crystal	space group	case	method	result
MgBeSnPbAs4	No. 5	ordered, space group I-4	SCAN0	calculated band gap 1.50 eV
BaAl2Zr2O8	No. 147	-	HSEsol	calculated smallest direct gap 5.957 eV; hole mass (harmonic mean over directions) 4.213 m_e
C5H4N2O3Se2	No. 2	at 2 GPa	HSE06+D3	mean electron effective mass 1.84 m_e
W2S3Te	-	freestanding sheet	HSE06	calculated smallest direct gap 2.150 eV